Computed values

- Ba₃S₄I₂ in C2/c, #15: r2SCAN+rVV10 hole eff. mass (18° from bc-plane normal) 0.87 m0, hole band mass in a direction inclined at 18° to [001] 9.3 m0, hole effective mass along the b axis 11 m0